- a-InGaZnO4 cooled at a rate of 3 × 10¹² K/s, Ga atom (bonded to 4 O; 2.71 Å from the defect) at interstitial H (charge -1; as a hydroxyl; nearest metals Zn at 2.5 Å, Ga at 2.7 Å, Ga at 2.8 Å, Zn at 2.8 Å and In at 2.9 Å): LAK on r2SCAN geometries (remark: such values missed their lab check; a learned potential made the glass; metals trap two of the electrons, and in HSE06 such forms are almost never as stable as charge +1) ⁷¹Ga QCC (C_Q) 26.6 MHz